First-principles data

Within DD-RSH-CAM with spin-orbit coupling, ordered BaMg<sub>0.5</sub>Cd<sub>0.5</sub>Te<sub>2</sub> (Pmc2<sub>1</sub>, no. 26) is found to have a calculated band gap of 2.29 eV.